Within rev-vdW-DF2, the MoO(OH)Cl₂ adsorbate on a Mo/Si-terminated (110) slab of tetragonal MoSi₂ is found to have a closest Mo(ads)–Si(surf) contact of 2.48 Å, a shortest Mo-Mo bond length at the adsorbate/surface interface of 2.88 Å, a closest Cl(ads)–Mo(surf) contact of 2.95 Å, a closest O(ads)–Mo(surf) contact of 2.07 Å, a longest Mo-Cl bond length in the adsorbate of 2.48 Å and a longest Mo-O bond length in the adsorbate of 2.10 Å.